DFT results

compound	space group	system	theory	E_surf [J m⁻²]
Co3Ga2Ge	Cmmm	(010) surface	r2SCAN	1.42
(110) TaW3 surface	Immm	-	r2SCAN	3.77
Sr3Ni4Zn4	Immm	(411) surface, no spin	r2SCAN	0.59
(01-18) Y3N2 surface	R-3m	-	r2SCAN	1.09